Calculated properties

orthorhombic VMgAgO4 (No. 62), Sr at the Ag position, host decomposition products as atomic reservoirs; r2SCAN with HSE06 band edges (remark: further charges may be stable); defect formation energy E^f for a mid-gap Fermi level 1.47 eV